Computed values

| formula | case | theory | remark | result |
|---|---|---|---|---|
| tetragonal rutile tin dioxide | point defect V_Sn, charge -4, atom: O with 2 Sn at 1.92 to 1.95 Å, 2.2 Å from the defect | r²SCAN ΔSCF | such values missed their lab check | core-level O 1s binding-energy shift (relative to the perfect crystal) -2.94 eV; initial-state part of the O 1s shift (relative to the perfect crystal) -3.01 eV; final-state (screening) part of the O 1s shift (relative to the perfect crystal) 0.07 eV |
| bare AlN(10-10) | O atom (bonded to C, and to Al of the surface) of intact adsorbed acetic acid, coverage 1.08 per nm² | r²SCAN ΔSCF on r²SCAN+rVV10 geometries | not checked against measurements; at best metastable, as a reacted form is lower | core-level O 1s binding-energy shift (relative to O bonded to C in gaseous AcOH) -2.93 eV; initial-state part of the O 1s shift (relative to O bonded to C in gaseous AcOH) -1.02 eV; final-state (screening) part of the O 1s shift (relative to O bonded to C in gaseous AcOH) -1.91 eV |